Computed values

| Compound | Symmetry | Case | Functional | Result |
|---|---|---|---|---|
| W2MoGeSi5 | Cm | -3% uniaxial strain along [010] | SevenNet-l3i5 (machine-learned potential) | E(ε) − E(0) 12.35 meV/atom; uniaxial stress (tension positive) -9.596 GPa |
| ordered Zr0.75Ti0.25O2 | Amm2 | - | r2SCAN meta-GGA | V/N 11.0 Å3/atom |
| Pb2CaI6 | P3m1 | under biaxial strain of +1.5% in the (0001) plane | PET-OMat-S+D3(BJ) (machine-learned potential) | E(ε) − E(0) 1.565 meV/atom; mean in-plane stress σ_∥ (positive = tensile) 0.401 GPa |
| Ga2AlAs3 | P3m1 | biaxially strained by -2.25% in the (0001) plane, cell otherwise fixed | RPBE+D3(BJ) | harmonic mean of the directional hole effective masses 0.158 m_e |
| TiNbO4 | I-4m2 | under biaxial strain of +0.8% in the (001) plane | DFT (PBE) | near-Fermi-level density of states (DOS, window half-width ≈ 0.2 eV) 0.585 states/eV per atom; degree of spin polarisation around E_F 68.82 %; maximum atom-resolved spin moment 0.443 Bohr magnetons; E(ε) − E(0) 1.166 meV/atom; mean in-plane stress σ_∥ (positive = tensile) 2.057 GPa |
| Ti2PtZn | P4/mmm | - | DFT (PBEsol) | ΔE_f -0.54 eV atom⁻¹ |
| Ti3NbSi8 | C222 | - | DFT (PBEsol) | calculated E_gap 0.00 eV |
| CsCl-type ThBi | - | - | PET-OMat-S (machine-learned potential) | ΔE_f -0.50 eV atom⁻¹ |
| Cd2Hg2S3Se | P3m1 | under biaxial strain of +2% in the (10-10) plane | DFT (PBEsol) | V/N 26.5 Å3/atom |
| Hf4Cr2BN | P-3m1 | - | MACE-MPA-0 (machine-learned potential) | Voigt–Reuss–Hill shear modulus 41.74 GPa; VRH-averaged elastic modulus E 109.6 GPa; elastic stiffness coefficient c11 172.7 GPa; elastic stiffness coefficient c12 84.15 GPa; elastic stiffness coefficient c13 54.30 GPa; elastic stiffness coefficient c33 154.8 GPa |
| Zr2TiPdSi4 | Pm | biaxially strained by +2.4% in the (010) plane, cell otherwise fixed | r2SCAN meta-GGA | average nearest-neighbour interatomic distance 2.534 angstrom; shortest Zr nearest-neighbour distance 2.713 angstrom; maximum first-shell Zr–neighbour separation r_max 3.054 angstrom |
| ordered PtS0.5Se1.5 | P2/m | -1.5% strain applied along the [010] axis | GFN1-xTB (tight binding) | V/N 18.2 Å3/atom |